## F12NaSc4 [I4/mmm]
r²SCAN results
Drude plasma energy ħΩ_p: 1.16 eV
√⟨v_F²⟩: 1.65 ×10⁵ m/s
interconnect figure of merit ρλ: 65.4 ×10⁻¹⁶ Ω m²
ω_p,min: 0.45 eV
largest intraband plasma frequency: 1.38 eV
ρλ product along the best axis: 48.1 ×10⁻¹⁶ Ω m²